Within HSE06, an O vacancy with 2 H added, near the interface between amorphous SiO2 and the amorphous InGaZnO4 beneath it (model 2) (5.7 Å into the amorphous SiO2 from interface 1) (remark: one site in one model; the passivant doesn't stay bonded at the defect; not checked against measurements) is found to have an E_bind(2 H) referenced to free atoms, positive for binding, q = +2 for both initial and final states of 4.58 eV.